Simulation summary

PBEsol predicts that tetragonal Ga3HgTi4 [I4/mmm] (in the Ti4Cu3Hg lattice) has a density of states within about 0.2 eV of the Fermi level of 0.724 states/eV per atom.
r2SCAN gives monoclinic CN2OZr4 [P2/m] (in the Ti4CN2O lattice) a computed band gap of 0.0 eV.
WC predicts that cubic Cu7Ge [Fm-3m] (+1.5% shear, axes [110] and [001]) has a density of states within about 0.2 eV of the Fermi level of 0.276 states/eV per atom.
r2SCAN gives rhombohedral CaHSbZn [R-3m] a hole mass (harmonic mean over directions) of 0.179 m_e.
TM predicts that monoclinic Nb2Ta [C2/m] has a volume of 18 Å³ per atom.
optB88-vdW predicts that cubic BiIn4Sb3 [P-43m] has a lowest optical phonon at the zone centre (negative if imaginary) of 21.89 cm⁻¹.
HSE06 gives monoclinic Co2IrV3 [C2/m] a formation energy of -0.1 eV per atom.
PBEsol predicts that ZnLa2 [Cmcm] (on the lattice of MgLa2) (remark: without LO-TO splitting) has a highest zone-center phonon frequency of 116 cm⁻¹.
r2SCAN predicts that monoclinic Br2I4Na2Th [C2/m] has a static dielectric constant of 6.
LDA gives MgZnSi2P4 [Cm] (remark: doubtful) a hole mass (harmonic mean over directions) of 0.548 m_e.
r2SCAN gives orthorhombic CdCu2S2Se2Zr [Fmm2] a mean electron effective mass of 0.76 electron masses.
r2SCAN predicts that cubic Al2MnV [F-43m] (-3% strain applied along the [110] axis) has a lowest optical phonon at the zone centre (negative if imaginary) of 209.6 cm⁻¹.